[r²SCAN+U] hexagonal MnO7P2 (P63/m): electron effective mass m* = 4.90 m_0
[r2SCAN] hexagonal CoFeP (P-62m): hyperbolic bandwidth = 0.00 eV, mean imaginary part of the interband dielectric function from 800 to 2500 nm = 33
[r²SCAN+U+rVV10] monoclinic Br6RbV2 (C2/m): logarithmic derivative of the magnetic moment with respect to volume = 0.05, inverse volume compressibility = 17.0 GPa
[r2SCAN] tetragonal Fe2P2U (I4/mmm): local magnetic moment on U = -2.14 μB, local magnetic moment on Fe = 1.86 μB
[r2SCAN] tetragonal Pd9PtSb2 (P4/mmm): Pd 4d PDOS at E_F (states/eV/Pd atom) = 0.50, Pt 5d PDOS at E_F (states/eV/Pt atom) = 1.07, Sb 5s PDOS at E_F (states/eV/Sb atom) = 0.11, Sb 5p PDOS at E_F (states/eV/Sb atom) = 0.29
[r2SCAN] monoclinic LiMnO6Ru (C2): mean Bader basin volume V_Bader of Li = 3.4 Å^3, mean Bader basin volume V_Bader of Mn = 6.5 Å^3, mean Bader basin volume V_Bader of Ru = 9.2 Å^3, mean Bader basin volume V_Bader of O = 14.2 Å^3
[r²SCAN+rVV10] Na2RaSnS4 (I-42m): enthalpy of formation = -1.39 eV atom⁻¹
[r2SCAN] rhombohedral Au2Ca3Pt7 (R-3m): enthalpy of formation = -0.80 eV atom⁻¹